According to r2SCAN on HSE06 geometries, hafnium replacing aluminum complexed with zirconium replacing aluminum (Hf(Al)–Zr(Al)) in α-Al2O3 (charge +1, spin 1/2, about C3 symmetry, nucleus: O with 3 Al at 1.84 to 1.99 Å and 1 Zr at 2.02 Å, 2.02 Å from the atom with the most spin, mean of 3 alike) (remark: in a test radical the isotropic part was over 25% off the all-electron value) has an isotropic ¹⁷O hyperfine constant A_iso of -3.64 MHz and a uniaxial hyperfine constant b of the oxygen-17 nucleus (A∥ = a + 2b) of -2.32 MHz. According to PBEsol on HSE06 geometries, nitrogen replacing oxygen complexed with nitrogen replacing oxygen (N(O)–N(O)) in monoclinic ZrO2 (space group P2_1/c) (charge +3, spin 1/2, on the O site with 3 Zr at a mean 2.09 Å and the O site with 3 Zr at a mean 2.09 Å, about C1 symmetry, nucleus: O with 4 Zr at 2.15 to 2.27 Å, 2.99 Å from the atom with the most spin) has an isotropic ¹⁷O hyperfine constant A_iso of -2.35 MHz, a uniaxial hyperfine constant b of the oxygen-17 nucleus (A∥ = a + 2b) of -2.61 MHz and a N↑ − N↓ in the atom's Voronoi cell of 0.018 electrons.